Calculated properties

With PBEsol on HSE06 geometries, we obtain for a nearest-neighbor B_Si–Al_Si pair in alpha-quartz O2Si (charge -1, spin 1/2, about C1 symmetry, nucleus: Si with 4 O at 1.60 to 1.62 Å, 3.61 Å from the atom with the most spin) (remark: HSE06, which gave the structure, may spread the hole too far; the isotropic part lacks core polarization) an isotropic ²⁹Si hyperfine coupling a of 5.18 MHz and an axial ²⁹Si hyperfine coupling b (A∥ = a + 2b) of -0.68 MHz.